{"formula": "YRu2Ga2B", "sg": "P4/mmm, No. 123", "case": "Co_Ru, 1 in 8", "xc": "HSE06 hybrid DFT", "DOS near EF (about ±0.4 eV) [states/eV per atom]": 0.248}
{"formula": "HfAuAg", "sg": "I4mm, No. 107", "case": "V_Hf^×, 27-atom cell", "xc": "DFT (PBEsol)", "DOS near EF (about ±0.4 eV) [states/eV per atom]": 0.396}
{"formula": "Rh2Cu", "sg": "P-3m1, No. 164", "case": "V_Cu^×, 27-atom cell", "xc": "r2SCAN meta-GGA", "DOS near EF (about ±0.4 eV) [states/eV per atom]": 1.209}
{"formula": "Ta2WSe2Te4", "sg": "P3m1, No. 156", "case": "V_Ta^× (site 2 of 2), 36-atom cell", "xc": "HSE06 hybrid DFT", "remark": "doubtful: the cells may differ in a second way, such as a distortion that only some of them made, so their differences needn't come from the stated change", "DOS near EF (about ±0.4 eV) [states/eV per atom]": 0.296}
{"formula": "Sc3Pt4In", "sg": "R-3m", "case": "neutral Sc-on-In antisite, 32-atom cell", "xc": "MS-B86bl", "DOS near EF (about ±0.4 eV) [states/eV per atom]": 0.504}
{"formula": "NbW2S5Te", "case": "ultrathin sheet", "xc": "r2SCAN+SOC", "DOS near EF (about ±0.4 eV) [states/eV per atom]": 0.347}
{"formula": "BaSr", "sg": "P63/mmc", "xc": "HSE06 hybrid DFT", "DOS near EF (about ±0.4 eV) [states/eV per atom]": 1.255}
{"formula": "ZrTaSn2Se8", "sg": "P2/m", "xc": "rVV10", "DOS near EF (about ±0.4 eV) [states/eV per atom]": 0.350}
{"formula": "Mg3AgZn8", "sg": "P3m1, No. 156", "case": "V_Zn^× (site 2 of 4), 36-atom cell", "xc": "BEEF-vdW", "DOS near EF (about ±0.4 eV) [states/eV per atom]": 0.270}
{"formula": "ScZrS", "sg": "P4/nmm", "case": "Mo substituting for Sc, 1 in 8", "xc": "DFT-LDA", "DOS near EF (about ±0.4 eV) [states/eV per atom]": 0.866}
{"formula": "D022 TaAl3", "sg": "I4/mmm", "xc": "vdW-DF-cx", "DOS near EF (about ±0.4 eV) [states/eV per atom]": 0.188}
{"formula": "RuCuCo2Al4", "sg": "I4/mmm, No. 139", "xc": "vdW-DF2", "DOS near EF (about ±0.4 eV) [states/eV per atom]": 0.439}
{"formula": "UNi2P2", "sg": "I4/mmm, No. 139", "xc": "DFT (PBEsol)", "DOS near EF (about ±0.4 eV) [states/eV per atom]": 1.326, "spin polarization near EF [%]": 40.21, "largest local spin magnetic moment μ_spin [μ_B]": 1.342}
{"formula": "hafnium mononitride (HfN)", "sg": "P63/mmc, No. 194", "xc": "SG4", "DOS near EF (about ±0.4 eV) [states/eV per atom]": 0.157}
{"formula": "MgPd7As2Te2", "sg": "I4/mmm, No. 139", "case": "Si_As, 1 in 4", "xc": "TM", "DOS near EF (about ±0.4 eV) [states/eV per atom]": 0.423}
{"formula": "Ga2Al2AsSb3", "sg": "P3m1, No. 156", "case": "V_Sb^× (next to 1 Al and 3 Ga), 32-atom cell", "xc": "HSE06 hybrid DFT", "DOS near EF (about ±0.4 eV) [states/eV per atom]": 0.076}